zirconium chromium germanide ZrCr6Ge6 [No. 191] by r2SCAN+rVV10 => density of states within about 0.4 eV of the Fermi level 0.725 states/eV per atom
cerium titanium germanide CeTiGe [No. 129], (100) face, 10.0 Å film by DFT-LDA => density of states within about 0.2 eV of the Fermi level 3.499 states/eV per atom, largest spin moment on one atom 0.012 μB
ordered Hg0.5Zn0.5Se0.5Te0.5 [No. 31], (100) face, 8.5 Å film by r2SCAN meta-GGA => electron affinity 4.03 eV
AuInSn [C2/m] by HSEsol => volume 23.9 Å³ per atom